Simulation summary

Formula, Symmetry, Case, Theory, Result, experiment
NbFePb₂O₆, P4/mmm, -, HSE03, largest local magnetic moment (spin contribution) 4.253 Bohr magnetons, "PbFe0.5Nb0.5O3 (alloy, rhombohedral perovskite, R3): ordered moment = 2.55 μB (polycrystal, for Fe, 4.2 K, neutron diffraction)"
AlAg, R-3m, +2.4% uniaxial strain parallel to [0001], PW91, mean density of states in a window of roughly ±0.2 eV centred on E_F 0.335 states/eV per atom; average Fermi velocity 10.11 10⁵ m/s, -